Relaxed structures from a DFT study of interstitial H near the interface of orthorhombic HfO2(100) on amorphous Al2O3

They can include metastable forms and reference structures, such as a clean host or a free molecule. Learned potentials proposed many of the starting structures, and made any amorphous part.

A periodic cell (Al54HHf50O181, charge -1), relaxed in r2SCAN:
286
Lattice="11.2608 0 0 0.0512 11.2991 0 0 0 24.4026" pbc="T T T"
O 6.175 1.568 0.103
O 1.373 3.419 0.143
O 7.07 3.946 0.052
O 3.633 8.155 0.109
O 4.484 10.729 0.088
O 4.655 4.463 0.241
O 8.545 6.107 0.161
O 7.418 8.725 0.166
O 10.071 10.118 0.401
O 8.923 2.191 0.475
O 1.827 10.999 0.54
O 11.076 6.363 0.559
Hf 6.399 11.03 0.945
Hf 1.896 1.692 1.129
Hf 8.824 4.257 1.13
Hf 4.126 6.373 1.052
Hf 11.01 8.277 1.086
Hf 1.089 5.047 1.433
Hf 5.52 3.022 1.466
Hf 7.505 7.207 1.516
Hf 3.215 9.691 1.451
Hf 9.838 0.648 1.558
O 3.76 1.8 1.816
O 10.6 3.981 2.042
O 1.485 8.516 2.015
O 8.14 10.918 1.971
O 5.896 6.158 2.228
O 9.443 7.923 2.391
O 0.439 1.16 2.489
O 7.3 3.41 2.549
O 2.824 5.619 2.523
O 5.078 10.168 2.454
O 6.04 1.202 2.696
O 3.832 7.971 2.714
O 1.642 3.378 2.766
O 8.346 5.658 2.776
O 10.519 10.297 2.877
O 7.09 8.512 3.129
O 2.65 10.854 3.146
O 9.369 1.774 3.232
O 4.885 3.917 3.234
O 0.409 6.288 3.156
Hf 4.328 0.635 3.712
Hf 8.784 9.639 3.698
Hf 11.11 2.894 3.768
Hf 2.09 7.407 3.759
Hf 6.58 5.116 3.851
Hf 7.526 1.84 4.075
Hf 3.071 4.082 4.114
Hf 9.855 6.355 4.07
Hf 5.3 8.625 4.08
Hf 0.802 10.865 4.1
O 3.16 2.005 4.621
O 0.926 8.816 4.629
O 7.693 11.07 4.63
O 9.956 4.316 4.651
O 5.419 6.58 4.685
O 0.143 1.304 5.123
O 2.405 5.831 5.116
O 9.178 8.095 5.074
O 4.671 10.372 5.108
O 6.904 3.541 5.173
O 5.772 1.303 5.354
O 1.305 3.549 5.384
O 8.058 5.821 5.35
O 3.534 8.108 5.351
O 10.328 10.343 5.432
O 8.787 2.028 5.837
O 4.308 4.287 5.846
O 11.058 6.556 5.825
O 6.572 8.831 5.812
O 2.066 11.056 5.848
Hf 1.938 1.797 6.394
Hf 8.71 4.083 6.394
Hf 4.205 6.361 6.389
Hf 10.962 8.612 6.391
Hf 6.483 10.873 6.38
Hf 9.943 0.629 6.726
Hf 5.468 2.873 6.739
Hf 0.962 5.138 6.716
Hf 7.734 7.405 6.699
Hf 3.251 9.671 6.733
O 6.055 6.231 7.228
O 3.758 1.701 7.289
O 10.534 3.961 7.284
O 1.528 8.547 7.272
O 8.281 10.782 7.304
O 0.472 1.124 7.73
O 7.245 3.408 7.741
O 2.735 5.655 7.689
O 9.504 7.934 7.746
O 5.047 10.179 7.784
O 8.425 5.653 7.948
O 6.121 1.151 8.014
O 1.607 3.39 8.038
O 3.898 7.928 7.962
O 10.619 10.17 8.017
O 0.393 6.263 8.445
O 7.166 8.483 8.447
O 9.38 1.757 8.49
O 4.889 3.967 8.479
O 2.696 10.753 8.507
Hf 4.369 0.595 9.039
Hf 11.071 2.874 9.042
Hf 6.614 5.142 8.982
Hf 2.122 7.376 8.986
Hf 8.833 9.684 9.059
Hf 9.852 6.366 9.337
Hf 0.832 10.789 9.308
Hf 7.577 1.845 9.407
Hf 3.085 4.019 9.362
Hf 5.379 8.566 9.381
O 5.365 6.518 9.781
O 3.164 1.97 9.916
O 0.929 8.774 9.899
O 9.978 4.328 9.955
O 7.685 11.115 9.955
O 2.463 5.759 10.207
O 0.173 1.222 10.293
O 6.989 3.586 10.319
O 9.265 8.1 10.393
O 8.021 5.876 10.506
O 4.732 10.327 10.485
O 3.529 8.063 10.611
O 10.267 10.398 10.616
O 5.708 1.351 10.687
O 1.288 3.518 10.744
O 6.737 8.861 11.002
O 11.067 6.584 11.144
O 8.815 2 11.176
O 4.368 4.234 11.178
O 2.088 10.921 11.174
Hf 1.841 1.609 11.509
Hf 8.579 4.147 11.622
Hf 4.125 6.274 11.561
Hf 10.999 8.707 11.642
Hf 6.504 10.827 11.684
Hf 7.871 7.396 11.948
Hf 0.78 5.099 12.01
Hf 3.379 9.543 12.066
Hf 9.954 0.612 12.175
Hf 5.292 2.741 12.197
O 5.901 6.796 12.308
O 10.383 4.052 12.623
O 3.386 1.977 12.725
O 2.507 5.806 12.709
O 1.526 8.508 12.685
O 8.395 10.611 12.691
O 0.385 1.618 12.936
O 7.067 3.384 12.931
O 8.28 5.669 13.05
O 9.663 8.041 13.132
O 11.058 10.299 13.094
O 6.1 0.93 13.183
O 5.199 9.804 13.164
O 3.808 7.727 13.363
O 7.35 8.204 13.814
O 9.379 1.942 13.929
Al 2.124 7.124 13.922
Al 5.598 7.765 13.852
O 2.845 10.418 13.864
Al 10.917 2.971 13.954
O 1.343 3.839 13.968
O 0.369 6.269 13.962
O 4.387 3.779 14.114
Al 8.672 9.415 14.072
Al 2.863 2.881 14.179
Al 1.183 9.885 14.155
Al 7.856 2.708 14.335
Al 7.616 5.739 14.684
O 5.859 6.068 14.748
Al 6.366 0.304 14.8
Al 10.309 7.243 14.848
Al 4.184 9.915 14.962
Al 4.4 5.17 15.155
O 1.527 8.361 15.188
O 7.753 10.494 15.238
O 2.696 5.861 15.338
O 7.984 4.133 15.387
Al 0.855 5.121 15.421
O 9.983 9.005 15.406
O 6.941 1.788 15.476
O 2.443 1.971 15.511
O 10.698 3.939 15.549
O 5.227 8.492 15.451
O 0.757 10.921 15.615
O 8.818 6.591 15.687
O 5.046 11.258 15.795
H 11.192 6.587 16.145
Al 1.688 0.845 16.484
O 3.181 9.882 16.475
Al 9.275 4.012 16.608
Al 10.952 9.919 16.569
O 4.405 4.842 16.907
Al 2.163 8.554 16.865
Al 8.174 10.258 16.931
Al 6.069 8.1 16.953
Al 7.277 1.964 17.162
O 9.025 2.334 17.216
O 1.222 5.043 17.296
O 7.806 8.591 17.317
O 6.585 6.419 17.371
O 9.77 10.879 17.437
Al 2.91 5.605 17.487
Al 4.315 10.913 17.465
Al 8.497 6.843 17.577
O 0.499 1.4 17.704
O 3.061 7.341 17.734
O 7.259 0.281 17.755
O 0.689 9.093 17.774
O 2.794 0.605 17.864
O 6.4 3.181 17.906
Al 5.899 4.821 17.863
O 5.3 9.358 17.89
O 8.891 5.056 17.969
Al 10.091 1.242 18.115
O 10.21 7.088 18.377
Al 0.218 5.811 18.562
O 5.019 0.179 19.051
Al 1.643 1.1 19.151
O 3.129 5.351 19.31
Al 11.291 8.296 19.3
Al 6.89 0.084 19.477
O 1.207 6.968 19.465
O 5.798 4.918 19.634
Al 4.968 9.253 19.589
O 10.119 2.099 19.708
O 1.651 2.851 19.723
O 7.835 6.796 19.66
Al 3.036 7.242 19.728
O 10.78 4.724 19.774
O 4.936 7.498 19.849
O 3.18 9.198 19.805
Al 8.996 5.171 19.925
O 0.523 11.168 19.956
O 8.691 0.167 20.096
O 9.766 8.932 20.103
Al 3.024 3.887 20.233
O 6.754 1.643 20.315
O 4.41 2.827 20.305
O 8.084 3.734 20.341
Al 6.193 6.431 20.324
Al 4.418 1.079 20.434
Al 0.051 3.184 20.374
O 6.449 9.93 20.368
O 2.734 0.578 20.518
Al 6.228 3.38 20.452
Al 8.54 1.983 20.614
Al 2.035 10.221 20.734
Al 10.207 10.595 20.659
Al 8.74 7.73 20.903
O 0.794 8.914 20.96
O 9.299 6.16 21.52
O 3.029 7.168 21.789
O 2.484 4.308 21.92
O 4.999 0.32 21.955
O 0.193 2.748 22.083
O 6.364 6.227 22.054
O 7.817 8.636 22.092
Al 6.307 10.29 22.107
O 6.178 3.494 22.272
O 8.691 2.05 22.379
O 0.444 6.388 22.448
Al 0.238 8.149 22.437
O 2.801 10.084 22.388
O 10.298 10.503 22.409
O 5.309 8.867 22.533
Al 2.102 5.918 22.634
Al 3.595 8.536 22.787
Al 1.768 2.984 22.883
Al 3.638 0.164 23.103
Al 6.583 7.745 23.107
Al 9.996 6.044 23.3
O 9.92 7.996 23.313
O 2.728 1.625 23.382
Al 7.256 2.471 23.389
Al 10.128 2.487 23.393
Al 6.002 4.954 23.392
Al 8.833 9.556 23.446
O 7.43 10.851 23.371
O 9.941 4.242 23.713
O 0.921 8.972 23.806
Al 0.292 10.69 23.822
O 11.118 1.147 24.215
O 5.889 6.654 24.313
O 2.413 5.843 24.361

A periodic cell (Al54HHf50O181, charge -1), relaxed in r2SCAN:
286
Lattice="11.2608 0 0 0.0512 11.2991 0 0 0 24.4026" pbc="T T T"
O 6.167 1.582 0.067
O 1.386 3.39 0.14
O 3.618 8.142 0.111
O 7.502 8.664 0.131
O 4.494 10.735 0.092
O 4.676 4.458 0.22
O 8.592 6.088 0.156
O 10.062 10.039 0.379
O 8.992 2.174 0.538
O 11.093 6.445 0.524
O 1.821 10.946 0.539
Hf 6.409 11.052 0.917
Hf 4.131 6.36 1.046
Hf 1.897 1.652 1.113
Hf 8.823 4.223 1.125
Hf 11.062 8.314 1.216
Hf 5.517 3.021 1.446
Hf 1.073 5.051 1.404
Hf 7.523 7.177 1.503
Hf 3.253 9.689 1.452
Hf 9.848 0.608 1.552
O 3.761 1.795 1.806
O 8.146 10.886 1.965
O 10.596 4.029 2.071
O 1.543 8.545 2.066
O 5.899 6.127 2.216
O 9.426 7.889 2.405
O 0.437 1.136 2.489
O 7.292 3.396 2.531
O 2.804 5.615 2.512
O 5.096 10.165 2.453
O 6.047 1.197 2.67
O 3.86 7.95 2.709
O 1.627 3.375 2.755
O 8.337 5.631 2.778
O 10.552 10.212 2.844
O 0.398 6.349 3.119
O 7.088 8.489 3.116
O 2.659 10.864 3.138
O 9.373 1.739 3.234
O 4.874 3.904 3.224
Hf 4.332 0.635 3.699
Hf 8.776 9.618 3.684
Hf 11.105 2.882 3.76
Hf 6.57 5.103 3.845
Hf 2.114 7.398 3.769
Hf 7.525 1.826 4.06
Hf 3.059 4.065 4.1
Hf 9.847 6.334 4.06
Hf 5.308 8.619 4.073
Hf 0.81 10.851 4.094
O 3.147 1.995 4.61
O 0.936 8.807 4.644
O 7.679 11.055 4.614
O 9.95 4.299 4.657
O 5.415 6.566 4.684
O 0.134 1.288 5.114
O 2.394 5.812 5.113
O 9.169 8.075 5.068
O 4.659 10.363 5.095
O 6.896 3.525 5.168
O 5.763 1.295 5.337
O 3.53 8.092 5.343
O 1.289 3.538 5.377
O 8.048 5.803 5.352
O 10.308 10.332 5.404
O 8.77 2.018 5.832
O 4.297 4.273 5.842
O 11.052 6.543 5.816
O 6.568 8.821 5.799
O 2.053 11.048 5.835
Hf 1.92 1.787 6.385
Hf 8.689 4.071 6.393
Hf 4.194 6.342 6.383
Hf 10.938 8.601 6.378
Hf 6.465 10.863 6.364
Hf 9.92 0.613 6.711
Hf 5.456 2.858 6.734
Hf 0.945 5.123 6.713
Hf 7.72 7.39 6.695
Hf 3.231 9.658 6.718
O 6.036 6.215 7.232
O 3.744 1.694 7.27
O 10.51 3.96 7.283
O 1.5 8.541 7.278
O 8.259 10.77 7.29
O 0.444 1.111 7.714
O 2.718 5.64 7.696
O 9.485 7.918 7.74
O 7.226 3.405 7.758
O 5.023 10.168 7.758
O 3.866 7.914 7.941
O 6.106 1.144 8.009
O 1.582 3.375 8.026
O 8.4 5.645 7.965
O 10.583 10.157 8.001
O 0.367 6.251 8.449
O 7.138 8.476 8.418
O 9.348 1.755 8.478
O 4.871 3.947 8.482
O 2.667 10.745 8.484
Hf 4.351 0.579 9.021
Hf 11.03 2.868 9.03
Hf 6.583 5.132 8.995
Hf 2.096 7.368 8.975
Hf 8.785 9.684 9.055
Hf 3.066 4.002 9.348
Hf 9.827 6.362 9.34
Hf 0.799 10.779 9.279
Hf 7.553 1.856 9.423
Hf 5.346 8.56 9.358
O 5.313 6.5 9.775
O 3.135 1.952 9.889
O 0.894 8.759 9.903
O 9.983 4.342 9.976
O 7.676 11.137 9.954
O 2.392 5.731 10.216
O 0.145 1.211 10.27
O 6.921 3.585 10.371
O 9.233 8.098 10.394
O 4.683 10.312 10.433
O 7.996 5.855 10.527
O 3.476 8.048 10.589
O 10.24 10.399 10.599
O 5.677 1.326 10.691
O 1.265 3.483 10.703
O 6.703 8.877 10.918
O 2.025 10.899 11.146
O 8.818 2.068 11.159
O 4.293 4.228 11.199
O 11.03 6.592 11.189
Hf 1.826 1.578 11.482
Hf 4.067 6.278 11.564
Hf 10.97 8.721 11.63
Hf 8.547 4.194 11.686
Hf 6.45 10.821 11.698
Hf 0.788 5.056 11.903
Hf 7.812 7.417 11.931
Hf 3.322 9.547 12.045
Hf 9.927 0.64 12.131
Hf 5.318 2.753 12.184
O 5.866 6.771 12.275
O 10.373 4.131 12.641
O 3.391 1.918 12.676
O 2.393 5.875 12.711
O 1.445 8.491 12.748
O 8.39 10.709 12.668
O 0.357 1.634 12.903
O 7.059 3.451 12.958
O 9.597 8.067 13.144
O 5.05 9.975 13.062
O 11.007 10.31 13.095
O 6.165 0.982 13.194
O 8.247 5.792 13.185
O 3.789 7.732 13.318
O 7.191 8.517 13.526
Al 5.576 7.688 13.849
O 2.77 10.424 13.848
O 9.336 2.016 13.902
Al 10.892 2.973 13.924
O 1.367 3.825 13.865
Al 2.106 7.141 13.984
Al 8.625 9.503 14.024
Al 2.867 2.812 14.118
O 4.398 3.684 14.096
Al 1.133 9.866 14.166
O 0.361 6.322 14.334
Al 7.84 2.806 14.387
O 5.781 6.02 14.691
Al 10.181 7.279 14.732
Al 6.41 0.378 14.824
Al 7.604 5.905 14.901
Al 4.172 9.973 14.897
Al 4.428 5.058 15.158
O 2.749 5.757 15.327
O 1.569 8.368 15.255
O 7.767 10.52 15.276
Al 0.981 4.939 15.356
H 7.366 7.507 15.434
O 5.19 8.542 15.356
O 9.988 8.977 15.404
O 6.95 1.856 15.528
O 2.366 2.023 15.497
O 10.761 3.886 15.529
O 7.917 4.213 15.463
O 0.745 10.913 15.62
O 4.995 0.012 15.737
O 9.233 6.299 15.877
Al 1.717 0.825 16.474
O 3.207 9.937 16.455
Al 9.328 4.239 16.564
Al 10.964 9.9 16.589
Al 6.276 8.089 16.736
O 4.453 4.815 16.919
Al 2.226 8.604 16.901
Al 8.217 10.294 16.978
Al 7.356 2.059 17.203
O 9.087 2.468 17.178
O 1.164 5.205 17.199
Al 2.933 5.622 17.427
O 6.682 6.407 17.405
O 7.956 8.626 17.426
Al 4.38 10.925 17.416
O 9.819 10.932 17.425
O 0.555 1.41 17.701
O 3.096 7.343 17.72
O 7.346 0.358 17.775
O 2.851 0.631 17.837
Al 8.568 6.876 17.794
O 0.735 9.116 17.797
O 5.424 9.332 17.762
Al 5.939 4.845 17.898
Al 10.134 1.332 18.028
O 6.421 3.182 18.048
O 8.921 5.059 18.088
O 10.333 7.096 18.35
Al 0.271 5.801 18.627
O 5.066 0.159 18.99
Al 1.696 1.071 19.142
O 3.119 5.306 19.25
Al 0.099 8.296 19.322
Al 6.92 0.053 19.469
O 1.27 6.957 19.503
Al 5.024 9.209 19.457
O 10.121 2.033 19.698
O 1.668 2.811 19.727
O 5.838 4.963 19.663
O 7.96 6.83 19.731
Al 3.095 7.221 19.709
O 3.234 9.185 19.749
O 10.837 4.677 19.795
O 4.977 7.479 19.827
Al 9.023 5.087 19.971
O 0.582 11.14 19.962
O 9.841 8.88 20.149
O 8.674 0.102 20.178
O 4.434 2.801 20.232
Al 3.046 3.852 20.201
Al 6.247 3.357 20.345
O 8.101 3.647 20.336
Al 6.287 6.477 20.325
O 6.43 9.9 20.316
Al 4.497 1.052 20.401
O 6.737 1.588 20.351
Al 0.063 3.114 20.375
O 2.805 0.55 20.5
Al 8.544 1.91 20.638
Al 2.099 10.203 20.715
Al 10.243 10.573 20.651
O 0.883 8.896 20.973
Al 8.897 7.682 21.13
O 9.293 5.97 21.562
O 3.071 7.132 21.788
O 5.037 0.284 21.942
O 2.517 4.258 21.904
O 7.747 8.697 22.049
O 0.194 2.698 22.09
O 6.415 6.25 22.06
Al 6.355 10.224 22.063
O 6.135 3.517 22.202
O 8.674 2.041 22.413
O 0.486 6.321 22.43
Al 0.308 8.081 22.403
O 2.808 10.055 22.397
O 10.316 10.54 22.406
Al 2.148 5.868 22.615
O 5.31 8.862 22.567
Al 3.613 8.511 22.782
Al 1.778 2.948 22.873
O 9.857 7.961 22.901
Al 3.672 0.141 23.07
Al 6.59 7.75 23.113
Al 7.165 2.484 23.281
Al 10.035 5.98 23.282
O 2.732 1.584 23.38
Al 10.131 2.448 23.418
Al 6.015 4.963 23.355
Al 8.842 9.558 23.397
O 7.424 10.835 23.386
O 10.013 4.205 23.763
O 0.846 8.896 23.834
Al 0.293 10.643 23.802
O 11.131 1.098 24.225
O 2.428 5.811 24.349
O 5.892 6.652 24.314
O 7.096 3.929 24.391

A periodic cell (Al54HHf50O181, charge -1), relaxed in r2SCAN:
286
Lattice="11.2608 0 0 0.0512 11.2991 0 0 0 24.4026" pbc="T T T"
O 6.161 1.594 0.066
O 1.366 3.402 0.144
O 3.609 8.156 0.117
O 7.484 8.679 0.129
O 4.488 10.751 0.098
O 4.672 4.472 0.226
O 8.58 6.093 0.157
O 10.054 10.044 0.381
O 8.996 2.179 0.545
O 11.082 6.451 0.538
O 1.811 10.952 0.55
Hf 6.409 11.064 0.92
Hf 1.896 1.665 1.113
Hf 8.822 4.228 1.127
Hf 4.127 6.373 1.051
Hf 11.063 8.324 1.218
Hf 5.519 3.032 1.446
Hf 1.066 5.062 1.413
Hf 9.852 0.612 1.549
Hf 7.52 7.186 1.5
Hf 3.252 9.7 1.458
O 3.761 1.804 1.809
O 8.148 10.895 1.969
O 10.594 4.035 2.079
O 1.548 8.546 2.069
O 5.904 6.129 2.215
O 9.426 7.896 2.406
O 0.44 1.142 2.49
O 7.297 3.4 2.531
O 2.808 5.621 2.521
O 5.101 10.173 2.457
O 6.051 1.205 2.668
O 3.868 7.957 2.714
O 1.632 3.38 2.758
O 8.341 5.64 2.78
O 10.564 10.213 2.841
O 0.405 6.353 3.13
O 7.094 8.495 3.121
O 2.668 10.867 3.148
O 9.382 1.74 3.238
O 4.881 3.909 3.228
Hf 4.343 0.639 3.701
Hf 8.786 9.621 3.683
Hf 11.112 2.885 3.761
Hf 6.579 5.107 3.845
Hf 2.124 7.401 3.772
Hf 7.534 1.829 4.058
Hf 3.066 4.07 4.101
Hf 9.852 6.339 4.061
Hf 5.317 8.625 4.077
Hf 0.818 10.854 4.094
O 3.161 2 4.616
O 0.95 8.812 4.645
O 7.686 11.056 4.614
O 9.961 4.304 4.66
O 5.428 6.572 4.685
O 0.15 1.291 5.119
O 2.407 5.816 5.118
O 9.182 8.08 5.07
O 4.673 10.368 5.104
O 6.912 3.528 5.165
O 5.774 1.299 5.336
O 3.545 8.095 5.35
O 1.303 3.54 5.379
O 8.059 5.809 5.356
O 10.322 10.335 5.398
O 8.785 2.017 5.831
O 4.313 4.278 5.843
O 11.064 6.544 5.819
O 6.58 8.822 5.81
O 2.068 11.047 5.844
Hf 1.943 1.789 6.385
Hf 8.71 4.072 6.391
Hf 4.212 6.345 6.385
Hf 10.963 8.603 6.375
Hf 6.483 10.866 6.366
Hf 9.944 0.616 6.705
Hf 5.474 2.863 6.73
Hf 0.962 5.127 6.713
Hf 7.737 7.394 6.697
Hf 3.253 9.66 6.726
O 6.054 6.221 7.237
O 3.764 1.696 7.282
O 10.533 3.953 7.285
O 1.529 8.532 7.274
O 8.285 10.765 7.281
O 0.471 1.114 7.721
O 7.247 3.403 7.746
O 2.74 5.64 7.694
O 9.505 7.923 7.74
O 5.051 10.166 7.774
O 6.126 1.144 7.998
O 1.612 3.374 8.027
O 8.426 5.644 7.961
O 3.897 7.914 7.956
O 10.62 10.157 7.986
O 0.392 6.248 8.448
O 7.161 8.468 8.443
O 9.377 1.747 8.476
O 4.898 3.952 8.484
O 2.7 10.746 8.493
Hf 4.38 0.575 9.025
Hf 11.067 2.859 9.026
Hf 6.61 5.141 8.993
Hf 2.126 7.356 8.976
Hf 8.823 9.684 9.044
Hf 9.847 6.371 9.337
Hf 0.827 10.78 9.278
Hf 7.574 1.849 9.399
Hf 3.096 3.992 9.352
Hf 5.372 8.552 9.378
O 5.346 6.5 9.803
O 3.173 1.944 9.909
O 0.93 8.757 9.884
O 7.671 11.118 9.918
O 10.016 4.338 9.974
O 2.437 5.72 10.217
O 0.179 1.208 10.284
O 6.98 3.59 10.335
O 9.26 8.104 10.386
O 8.024 5.88 10.522
O 4.71 10.311 10.47
O 3.5 8.038 10.603
O 10.284 10.399 10.571
O 5.71 1.342 10.688
O 1.302 3.467 10.699
O 6.724 8.857 10.977
O 8.833 2.031 11.141
O 4.34 4.223 11.212
O 11.069 6.588 11.163
O 2.06 10.88 11.167
Hf 1.866 1.558 11.501
Hf 8.583 4.166 11.639
Hf 4.093 6.272 11.591
Hf 11.01 8.718 11.605
Hf 6.492 10.824 11.68
Hf 0.8 5.037 11.882
Hf 7.844 7.423 11.954
Hf 9.96 0.629 12.117
Hf 3.367 9.511 12.076
Hf 5.321 2.733 12.203
O 5.896 6.82 12.315
O 8.409 10.597 12.534
O 10.406 4.099 12.63
O 3.412 1.937 12.721
O 2.376 5.873 12.706
O 1.465 8.495 12.751
O 0.394 1.617 12.905
O 7.08 3.408 12.94
O 8.305 5.711 13.075
O 9.653 8.043 13.078
O 5.173 9.788 13.125
O 10.994 10.296 13.103
O 6.171 0.916 13.199
O 3.793 7.683 13.31
O 7.368 8.313 13.839
O 2.816 10.409 13.849
O 9.375 1.971 13.863
Al 10.921 2.957 13.927
O 1.376 3.833 13.888
Al 5.593 7.794 13.863
Al 2.119 7.129 14.005
Al 8.774 9.547 13.993
O 4.413 3.76 14.108
Al 2.895 2.851 14.162
Al 1.149 9.863 14.178
Al 7.86 2.705 14.345
O 0.339 6.329 14.399
Al 7.66 5.735 14.723
O 5.916 6.064 14.729
Al 10.156 7.304 14.691
Al 6.462 0.31 14.849
Al 4.155 9.95 14.976
O 8.134 10.806 15.091
Al 4.482 5.15 15.163
O 2.767 5.791 15.319
O 1.631 8.38 15.252
O 8.041 4.135 15.383
Al 0.989 4.938 15.374
O 5.054 8.427 15.439
O 10.073 8.975 15.35
O 6.889 1.867 15.504
O 2.352 2.031 15.511
O 10.765 3.877 15.553
O 0.736 10.919 15.614
O 4.975 0.025 15.728
O 8.927 6.548 15.706
H 6.634 9.825 16.221
Al 1.703 0.822 16.488
O 3.152 10.016 16.49
Al 9.328 4.036 16.611
Al 10.932 9.92 16.592
Al 8.1 10.269 16.846
O 4.465 4.884 16.917
Al 6.213 8.338 16.872
Al 2.218 8.635 16.917
Al 7.293 2.036 17.184
O 9.052 2.37 17.195
O 1.186 5.2 17.198
O 6.645 6.535 17.346
Al 2.942 5.656 17.438
O 8.018 8.598 17.45
O 9.75 10.872 17.436
Al 4.352 10.987 17.46
O 0.502 1.368 17.71
Al 8.541 6.884 17.673
O 7.323 0.365 17.761
O 3.049 7.372 17.766
O 0.716 9.133 17.797
O 2.827 0.691 17.868
Al 5.969 4.932 17.861
O 5.213 9.364 17.909
O 6.442 3.261 17.97
O 8.896 5.067 17.978
Al 10.08 1.225 18.07
O 10.322 7.081 18.269
Al 0.26 5.806 18.599
O 5.066 0.304 18.976
Al 1.654 1.09 19.154
O 3.093 5.328 19.264
Al 0.05 8.294 19.293
Al 6.883 0.088 19.449
O 1.214 6.958 19.528
O 5.835 4.986 19.629
Al 4.942 9.191 19.589
O 10.098 2.038 19.701
O 1.636 2.834 19.727
O 10.79 4.683 19.744
O 7.945 6.796 19.726
Al 3.039 7.223 19.742
O 3.176 9.18 19.845
Al 8.991 5.125 19.933
O 4.934 7.466 19.894
O 0.54 11.16 19.985
O 9.803 8.864 20.135
O 8.651 0.114 20.169
Al 3.016 3.872 20.207
O 4.416 2.843 20.252
Al 6.234 3.389 20.34
O 8.09 3.678 20.309
Al 6.274 6.478 20.334
O 6.366 9.956 20.329
Al 4.458 1.094 20.412
O 6.737 1.628 20.352
Al 0.025 3.135 20.365
O 2.77 0.568 20.516
Al 8.527 1.932 20.631
Al 2.038 10.228 20.749
Al 10.203 10.558 20.652
O 0.825 8.915 20.98
Al 8.866 7.676 21.123
O 9.287 5.972 21.554
O 3.026 7.147 21.812
O 2.493 4.272 21.913
O 5.009 0.324 21.954
O 7.72 8.709 22.036
O 0.17 2.72 22.084
O 6.404 6.265 22.07
Al 6.327 10.264 22.073
O 6.128 3.549 22.199
O 8.656 2.063 22.41
O 0.463 6.318 22.447
Al 0.278 8.077 22.401
O 2.764 10.084 22.427
O 10.277 10.538 22.41
Al 2.124 5.873 22.635
O 5.276 8.889 22.558
Al 3.575 8.533 22.79
Al 1.75 2.96 22.874
O 9.829 7.962 22.907
Al 3.65 0.161 23.084
Al 6.562 7.776 23.109
Al 7.144 2.501 23.27
Al 10.014 5.983 23.277
O 2.713 1.604 23.392
Al 10.115 2.455 23.415
Al 6.011 4.982 23.363
Al 8.829 9.564 23.391
O 7.409 10.848 23.389
O 9.998 4.211 23.767
O 0.828 8.896 23.83
Al 0.279 10.645 23.797
O 11.124 1.101 24.212
O 5.88 6.674 24.318
O 7.089 3.937 24.395
O 2.419 5.822 24.365
